crystal  system  method  shortest distance from the molecule's O to the surface's Ru [Å]  height of the precursor's Ru above the undisturbed layer's top heavy atom [Å]  net Bader charge of the adsorbed molecule [e]
clean Ru(0001)  RuO4 adsorbed on a full inhibitor layer of benzaldehyde (bound by benzaldehyde → C7H5O* + ½ H2; 2.5 per nm²), 1.57 nm² cell  r2SCAN+rVV10  2.15  -1.8  -1.26